Computed values

CaY3Ti4O12 [P1] / r2SCAN+U and HSE06 (remark: signs depend on the cell's orientation) / piezoelectric constant e11 -0.17 C m⁻² / piezoelectric constant e12 -0.07 C m⁻² / piezoelectric constant e13 -0.22 C m⁻² / piezoelectric constant e14 0.00 C m⁻² / piezoelectric constant e15 0.01 C m⁻² / piezoelectric constant e16 0.06 C m⁻²